Simulation summary

We ran r2SCAN+rVV10 on C12H34N2Nd2O26P4 (P-1) and found that its electron DOS effective mass is 19 mₑ, its CB effective density of states at 300 K is 2e+21 per cm³, its ΔE to next CB is 0.04 eV, its hole DOS mass m_dh is 15 mₑ, its hole effective density of states (Nv) at 300 K is 1.4e+21 per cm³ and its splitting of the top two valence bands is 0.04 eV.
We ran r2SCAN+rVV10 on molybdenyl nitrate (P21/c) and found that its electron DOS effective mass is 6.4 mₑ, its CB effective density of states at 300 K is 4e+20 per cm³, its ΔE to next CB is 0.00 eV, its effective hole mass is 4.9 mₑ, its hole DOS mass m_dh is 8.1 mₑ and its hole effective density of states (Nv) at 300 K is 5.7e+20 per cm³.
When NaLaSiO4 (Pnma) is calculated with DFT-r2SCAN, the electron DOS effective mass is 0.75 mₑ, the CB effective density of states at 300 K is 1.6e+19 per cm³, the ΔE to next CB is 0.35 eV, the effective hole mass is 3.3 mₑ, the hole DOS mass m_dh is 5.4 mₑ and the hole effective density of states (Nv) at 300 K is 3.1e+20 per cm³.
We ran r2SCAN+U on CaBiCoO5 (P21/c) and found that its electron DOS effective mass is 1.2 mₑ, its CB effective density of states at 300 K is 3.2e+19 per cm³, its energy separation to the next conduction band of the same spin is 0.16 eV, its effective hole mass is 13 mₑ, its hole DOS mass m_dh is 11 mₑ and its hole effective density of states (Nv) at 300 K is 9.3e+20 per cm³.
When Ca2SnS4 (Pnma) is calculated with r2SCAN+rVV10, the electron DOS effective mass is 2.5 mₑ, the CB effective density of states at 300 K is 9.8e+19 per cm³, the ΔE to next CB is 0.00 eV, the effective hole mass is 1.3 mₑ, the hole DOS mass m_dh is 1.6 mₑ and the hole effective density of states (Nv) at 300 K is 5.2e+19 per cm³.
We ran r2SCAN+rVV10 on Sr5SeS4 (C2/m) and found that its electron DOS effective mass is 1.0 mₑ, its CB effective density of states at 300 K is 2.6e+19 per cm³, its ΔE to next CB is 1.17 eV, its effective hole mass is 0.94 mₑ, its hole DOS mass m_dh is 1.1 mₑ and its hole effective density of states (Nv) at 300 K is 3.1e+19 per cm³.
We ran r2SCAN+rVV10 on C6H6ClN5 (P21) and found that its electron DOS effective mass is 6.2 mₑ, its CB effective density of states at 300 K is 3.9e+20 per cm³, its ΔE to next CB is 0.00 eV, its effective hole mass is 27 mₑ, its hole DOS mass m_dh is 19 mₑ and its hole effective density of states (Nv) at 300 K is 2.1e+21 per cm³.
When Tl2SrPu3O12 (C2/m) is calculated with DFT-r2SCAN, the electron DOS effective mass is 10 mₑ, the CB effective density of states at 300 K is 8.4e+20 per cm³, the energy separation to the next conduction band of the same spin is 0.00 eV, the effective hole mass is 8.1 mₑ, the hole DOS mass m_dh is 6.2 mₑ and the hole effective density of states (Nv) at 300 K is 3.9e+20 per cm³.
When Ba3YAs3 (P21/c) is calculated with r2SCAN+rVV10, the electron DOS effective mass is 2.3 mₑ, the CB effective density of states at 300 K is 8.6e+19 per cm³, the ΔE to next CB is 0.00 eV, the effective hole mass is 2.9 mₑ, the hole DOS mass m_dh is 4.4 mₑ and the hole effective density of states (Nv) at 300 K is 2.3e+20 per cm³.
We ran r2SCAN+rVV10 on C18H4F4N4S4 (P-1) and found that its electron DOS effective mass is 6.0 mₑ, its CB effective density of states at 300 K is 3.7e+20 per cm³, its ΔE to next CB is 0.08 eV, its effective hole mass is 2.0 mₑ, its hole DOS mass m_dh is 2.4 mₑ and its hole effective density of states (Nv) at 300 K is 9.2e+19 per cm³.
When K2HgCl2F2 (Pbam) is calculated with DFT-r2SCAN, the electron DOS effective mass is 0.62 mₑ, the CB effective density of states at 300 K is 1.2e+19 per cm³, the ΔE to next CB is 0.31 eV, the effective hole mass is 1.8 mₑ, the hole DOS mass m_dh is 5.2 mₑ and the hole effective density of states (Nv) at 300 K is 3e+20 per cm³.
When C16H12BClN2 (P21) is calculated with r2SCAN+rVV10, the electron DOS effective mass is 3.8 mₑ, the CB effective density of states at 300 K is 1.9e+20 per cm³, the ΔE to next CB is 0.00 eV, the effective hole mass is 3.5 mₑ, the hole DOS mass m_dh is 6.4 mₑ and the hole effective density of states (Nv) at 300 K is 4e+20 per cm³.
When CoFe3V2(PO4)6 (P1) is calculated with r2SCAN+U, the electron DOS effective mass is 14 mₑ, the CB effective density of states at 300 K is 1.4e+21 per cm³, the energy separation to the next conduction band of the same spin is 0.11 eV, the exchange splitting between the conduction band minima of the two spin channels is 0.59 eV, the effective hole mass is 38 mₑ and the hole DOS mass m_dh is 13 mₑ.
We ran DFT-r2SCAN on RbZn2P3O10 (C2/c) and found that its electron DOS effective mass is 0.54 mₑ, its CB effective density of states at 300 K is 9.9e+18 per cm³, its ΔE to next CB is 1.86 eV, its effective hole mass is 40 mₑ, its hole DOS mass m_dh is 27 mₑ and its hole effective density of states (Nv) at 300 K is 3.6e+21 per cm³.
When Rb2Pd3Se4 (Fmmm) is calculated with r2SCAN+rVV10, the electron DOS effective mass is 1.4 mₑ, the CB effective density of states at 300 K is 4.4e+19 per cm³, the ΔE to next CB is 0.51 eV, the effective hole mass is 1.5 mₑ, the hole DOS mass m_dh is 2.5 mₑ and the hole effective density of states (Nv) at 300 K is 9.9e+19 per cm³.
When DyCuS2 (Pnma) is calculated with DFT-r2SCAN, the electron DOS effective mass is 2.3 mₑ, the CB effective density of states at 300 K is 8.6e+19 per cm³, the ΔE to next CB is 0.00 eV, the effective hole mass is 1.1 mₑ, the hole DOS mass m_dh is 1.1 mₑ and the hole effective density of states (Nv) at 300 K is 3e+19 per cm³.